{"compound": "Fe6Ge2N", "space_group": "P4/mmm", "method": "DFT-r2SCAN", "bare conduction-electron plasma energy Ep [eV]": 2.69, "lowest principal unscreened plasma frequency [eV]": 2.23, "lowest plasmon frequency [eV]": 17.79, "−ε′/ε″ (633 nm)": 0.07, "fraction of incident sunlight absorbed by an opaque specimen [%]": 42, "luminous transmittance T_lum for a 10 nm thin film [%]": 22}
{"compound": "nickel tin telluride Ni12Sn3Te", "space_group": "P4/mmm", "method": "DFT-r2SCAN", "bare conduction-electron plasma energy Ep [eV]": 2.42, "lowest principal unscreened plasma frequency [eV]": 1.51, "lowest plasmon frequency [eV]": 16.64, "−ε′/ε″ (633 nm)": 0.63, "fraction of incident sunlight absorbed by an opaque specimen [%]": 37, "luminous transmittance T_lum for a 10 nm thin film [%]": 29}
{"compound": "Co-Ni compound Co3Ni", "space_group": "P4/mmm", "method": "DFT-r2SCAN", "bare conduction-electron plasma energy Ep [eV]": 7.29, "lowest principal unscreened plasma frequency [eV]": 7.14, "lowest plasmon frequency [eV]": 11.91, "−ε′/ε″ (633 nm)": 0.55, "fraction of incident sunlight absorbed by an opaque specimen [%]": 28, "luminous transmittance T_lum for a 10 nm thin film [%]": 22}
{"compound": "Ag-Au-Zn compound Ag3Au2Zn3", "space_group": "Pmmm", "method": "DFT-r2SCAN", "bare conduction-electron plasma energy Ep [eV]": 8.61, "lowest principal unscreened plasma frequency [eV]": 8.53, "−ε′/ε″ (633 nm)": 1.9, "fraction of incident sunlight absorbed by an opaque specimen [%]": 15, "luminous transmittance T_lum for a 10 nm thin film [%]": 32, "energy width ΔE of the hyperbolic window [eV]": 0.00}